ordered Hf0.5Zr0.5Pd2 (space group F-43m, No. 216) by HSEsol => density of states within about 0.2 eV of the Fermi level 0.572 states/eV per atom
YNiRh (space group P-6m2, No. 187) by PBEsol (remark: doubtful: the average over energy may be far from the value at the Fermi level itself, and can even change the other way) => density of states within about 0.2 eV of the Fermi level 0.579 states/eV per atom